{"compound": "α-cristobalite SiO2(101) with 4.9 single silanols per nm²", "system": "N atom (bonded to 2 C and Ga) of intact adsorbed Ga(NMe2)3, coverage 0.61 per nm²", "method": "r2SCAN ΔSCF on r2SCAN+rVV10 geometries", "remark": "its lab check passed, but had no case like this; at best metastable, as a reacted form is lower", "N 1s XPS peak position on a binding-energy scale zeroed at the adsorbate-free surface's vacuum level and calibrated with one measured line [eV]": 403.65}
{"compound": "O-precovered Ru(0001) (0.25 ML, hcp sites, 2×2)", "system": "N atom (bonded to 2 C and Si; one of 2 alike) of intact adsorbed SiMe2(NMe2)2, 0.99 nm⁻² coverage", "method": "RPBE ΔSCF on r2SCAN+rVV10 geometries", "remark": "its lab check passed, but had no case like this", "Fermi-referenced N 1s XPS binding energy calibrated to a single measured peak [eV]": 398.45}
{"compound": "amorphous Si3N4 bearing 4.3 NH2 groups and 4.3 NH groups per square nanometer", "system": "surface N atom (bonded to H and Si, and to Hf of the adsorbate; 0.8 Å below the adsorbate-free surface's top heavy atom) beside the adsorbed product of the step N-H* + Hf(NMe2)4 → N-Hf(NMe2)3* + HNMe2, 0.86 nm⁻² coverage", "method": "PBEsol ΔSCF on r2SCAN+rVV10 geometries", "remark": "its lab check passed, but had no case like this; one small patch, and a learned potential made the glass; the surface is metastable, as it has a lower form; the product may have lower forms", "N 1s XPS peak position on a binding-energy scale zeroed at the adsorbate-free surface's vacuum level and calibrated with one measured line [eV]": 401.21, "N 1s relative binding energy (substrate line set to zero) [eV]": 0.04}
{"compound": "amorphous HfO2 with 6.7 OH per nm²", "system": "N atom (bonded to 2 C) of intact adsorbed 1,2,4-triazole, coverage 0.84 per nm²", "method": "HSE06 ΔSCF on r2SCAN+rVV10 geometries", "remark": "its lab check passed, but had no case like this; one small patch, and a learned potential made the glass", "N 1s XPS peak position on a binding-energy scale zeroed at the adsorbate-free surface's vacuum level and calibrated with one measured line [eV]": 404.27}